Calculated properties

When a surface Ru atom (bonded to 9 Ru, and to Mo of the adsorbate; level with the adsorbate-free surface's top heavy atom) beside reacted MoOCl4 (split into ClMoO (on Ru) and 3 × Cl (on Ru)) on clean (0001) surface of ruthenium (coverage = 0.99/nm2) is calculated with PBEsol ΔSCF on r2SCAN+rVV10 geometries (remark: its lab check passed, but had no case like this; other products may be lower), the core-level Ru 3d5/2 binding energy (from the Fermi level, calibrated to one measured line) is 279.88 eV and the core-level Ru 3d5/2 binding-energy shift (relative to the substrate's own line) is -0.11 eV.

We ran PBEsol ΔSCF on r2SCAN+rVV10 geometries on a surface Ru atom (bonded to 6 Al and 4 Ru, and to N and Si of the adsorbate; 0.2 Å above the adsorbate-free surface's top heavy atom; one of 2 alike) beside intact adsorbed SiH2(NMe2)2 on pristine RuAl(110) (coverage = 1.00/nm2) (remark: its lab check passed, but had no case like this; its calibration, in a metal, may not carry over; at best metastable, as a reacted form is lower) and found that its core-level Ru 3d5/2 binding energy (from the Fermi level, calibrated to one measured line) is 279.01 eV.